Calculated properties

Formula, Symmetry, System, Functional, Remark, "b(⁹¹Zr) (axial hf coupling, A∥ = a + 2b) [MHz]"
ordered Hf0.5Zr0.5O2, "Pc, monoclinic", "Al_{Hf}-Al_{Zr}, polar orthorhombic phase, Hf and Zr in alternate (001) planes, charge -1, spin 1/2, about C1 symmetry, nucleus: Zr with 7 O at 2.01 to 2.40 Å, 2.4 Å from the atom with the most spin", PBEsol on HSE06 geometries, this charge is never the stable one; the isotropic part lacks core polarization, -0.47
monoclinic ZrO2, -, "N_{O}-Ti_{Zr}, charge 0, spin 1/2, on the O site with 3 Zr at a mean 2.09 Å, about C1 symmetry, nucleus: Zr with 6 O at 2.03 to 2.28 Å and 1 N at 2.24 Å, 2.24 Å from the atom with the most spin", HSE06, hardly checked against measurements for such a metal; this charge is never the stable one; the isotropic part lacks core polarization, -0.48